compound & space group & case & functional & result \\
\hline
As1 Ga1 In1 Te1 & #160 & - & DFT (r2SCAN) & bulk modulus B 58 GPa \\
CsAgF2 & P4/mmm & - & HSE06 with spin-orbit coupling where it matters, averaged at 300 K, over all directions & ⟨m$_{h}$*⟩ (HSE06) 1.01 m0 \\
Si2Te3 & C2 & temperature: 600, bands: hse06, carriers: electrons, doping: 19 & perturbation theory (r2SCAN) & ion-clamped dielectric constant passed to AMSET 8.0 \\
As1 Cd1 Ga1 S1 & #25 & - & DFT (r2SCAN) & shear modulus of elasticity 29 GPa; elastic modulus (E) 75 GPa \\